Computed values

The 121Sb Mössbauer effect in Sr7Sb3O2 (I4/mmm) was studied in r²SCAN+rVV10, where its mean isomer shift δ with respect to InSb equals 1.68 mm/s.
Within r²SCAN+rVV10, the 121Sb Mössbauer spectrum of Ba2ThCd2Sb4 (C2/m) is found to have a mean isomer shift δ with respect to InSb of 0.68 mm/s.
The 121Sb Mössbauer effect in U3VSb5 (uranium vanadium antimonide) (P63/mcm) was studied in r²SCAN, where its mean isomer shift δ with respect to InSb equals 0.63 mm/s.
The 121Sb Mössbauer spectrum of Ti3Nb3Sb2 (Pmm2) was studied in r²SCAN, where its mean isomer shift δ with respect to InSb equals 3.14 mm/s.
Within r²SCAN+rVV10, the 121Sb Mössbauer spectrum of CuInSb2Se5 (Cmc21) is found to have a mean isomer shift δ with respect to InSb of -5.90 mm/s.
Within r²SCAN+rVV10, the 121Sb Mössbauer effect in tribarium diantimonide (I-42d) is found to have a mean isomer shift δ with respect to InSb of 1.11 mm/s.
Within r²SCAN+rVV10, the 121Sb Mössbauer effect in Sc4HfSb5 (scandium hafnium antimonide) (Immm) is found to have a mean isomer shift δ with respect to InSb of 1.47 mm/s.
The 121Sb Mössbauer spectrum of Sr2Pd3PtSb4 (P-4m2) was studied in r²SCAN, where its mean isomer shift δ with respect to InSb equals 0.29 mm/s.
Within r²SCAN+rVV10, the 121Sb Mössbauer effect in GaSb2Te2Cl4 (P-1) is found to have a mean isomer shift δ with respect to InSb of -5.00 mm/s.
The 121Sb Mössbauer effect in Sr2RhCu3Sb4 (strontium rhodium copper antimonide) (P-4m2) was studied in r²SCAN, where its mean isomer shift δ with respect to InSb equals 0.28 mm/s.
The 121Sb Mössbauer effect in KGaSb4 (potassium gallium antimonide) (Pnma) was studied in r²SCAN+rVV10, where its mean isomer shift δ with respect to InSb equals -1.19 mm/s.
Within r²SCAN, the 121Sb Mössbauer effect in SnSbO4 (Cmmm) is found to have a mean isomer shift δ with respect to InSb of -1.73 mm/s.
The 121Sb Mössbauer effect in K6AlSb3 (potassium aluminum antimonide) (P21/m) was studied in r²SCAN+rVV10, where its mean isomer shift δ with respect to InSb equals 0.99 mm/s.
The 121Sb Mössbauer spectrum of KSm2Sb3Se8 (Pnma) was studied in r²SCAN+rVV10, where its mean isomer shift δ with respect to InSb equals -6.49 mm/s.
The 121Sb Mössbauer effect in CaLaY2Sb4 (calcium lanthanum yttrium antimonide) (P2/m) was studied in r²SCAN+rVV10, where its mean isomer shift δ with respect to InSb equals 1.00 mm/s.
Within r²SCAN+rVV10, the 121Sb Mössbauer effect in BaPtAuSb2 (barium platinum gold antimonide) (P21/m) is found to have a mean isomer shift δ with respect to InSb of 0.03 mm/s.
The 121Sb Mössbauer spectrum of Ti2FeIrSb2 (R3m) was studied in r²SCAN, where its mean isomer shift δ with respect to InSb equals 2.83 mm/s.
Within r²SCAN+rVV10, the 121Sb Mössbauer effect in Ca3Sb4 (calcium antimonide) (Cmcm) is found to have a mean isomer shift δ with respect to InSb of -0.90 mm/s.
The 121Sb Mössbauer effect in K2BaSnSb2 (potassium barium tin antimonide) (Pmc21) was studied in r²SCAN+rVV10, where its mean isomer shift δ with respect to InSb equals 0.34 mm/s.
Within r²SCAN, the 121Sb Mössbauer effect in YPd15Sb4 (yttrium palladium antimonide) (P4/mmm) is found to have a mean isomer shift δ with respect to InSb of 0.57 mm/s.
Within r²SCAN+rVV10, the 121Sb Mössbauer effect in Sb3As (Pmm2) is found to have a mean isomer shift δ with respect to InSb of -2.73 mm/s.
The 121Sb Mössbauer spectrum of Hf3Pd4Sb4 (Pm) was studied in r²SCAN, where its mean isomer shift δ with respect to InSb equals 1.86 mm/s.
Within r²SCAN+rVV10, the 121Sb Mössbauer effect in InGa7Sb8 (indium gallium antimonide) (F-43m) is found to have a mean isomer shift δ with respect to InSb of 0.69 mm/s.
The 121Sb Mössbauer effect in Sr2AgAu3Sb4 (strontium silver gold antimonide) (P-4m2) was studied in r²SCAN+rVV10, where its mean isomer shift δ with respect to InSb equals -0.67 mm/s.